Crystal & System & Theory & Remark & Piezoelectric modulus d33 [pm/V] & Piezoelectric modulus d31 [pm/V] & Piezoelectric modulus d32 [pm/V] & Piezoelectric modulus d15 [pm/V] & Piezoelectric modulus d24 [pm/V] & Piezoelectric strain coefficient d33,f of a laterally clamped film, along c [pm/V] \\
\hline
polar Pca2₁ phase of ZrO2 with 3.12 cat.% La and 3.12 cat.% V & mechanically free, single Zr30LaVO64 SQS, monodomain, long axis as 1, polarization as 3, sign of P taken from the fluorite reference & r2SCAN+rVV10 & not checked against measurements & -3.1 & -5.7 & -2.8 & -5.6 & 10.1 & -5.53 \\